Task: estimate the r2SCAN result for hexagonal HfNi2Sb (P6_3/mmc, No. 194).
Answer: Wad on α-Al2O3(0001) (r2SCAN) 1.17 J m-2, interfacial energy with sapphire(0001) (r2SCAN) 2.42 J m-2 and wetting ratio on sapphire(0001) (r2SCAN) 0.34

Q: What does r2SCAN give for half-Heusler YPdBi (F-43m)?
A: The Wad on α-Al2O3(0001) (r2SCAN) is 1.13 J m-2, the interfacial energy with sapphire(0001) (r2SCAN) is 1.88 J m-2 and the wetting ratio on sapphire(0001) (r2SCAN) is 0.50.

Task: estimate the r2SCAN result for hexagonal Ga3Lu5 (P6_3/mcm, No. 193).
Answer: Wad on α-Al2O3(0001) (r2SCAN) 2.50 J m-2 and wetting ratio on sapphire(0001) (r2SCAN) 1.01